First-principles data

Calculations on W5Ag(010) surface (Cmmm, orthorhombic) (13.9 Å thick layer) with r²SCAN+SOC yield a work function of 4.37 eV.
With PBEsol, we obtain for Ti4Rh5Al(101) surface (P4/mmm, tetragonal) (5.7 Å thick layer) a work function of 4.13 eV.